RaCrF4 (I4/mcm) / r2SCAN+U / hole effective mass m_h* in the (001) plane 27 m0
Ag7TaS6 (Pc) / r²SCAN / hole mass along the b-axis 0.66 m0 / m* of holes at 4° from the a-axis 1.5 m0 / hole eff. mass (4° from ab-plane normal) 6.0 m0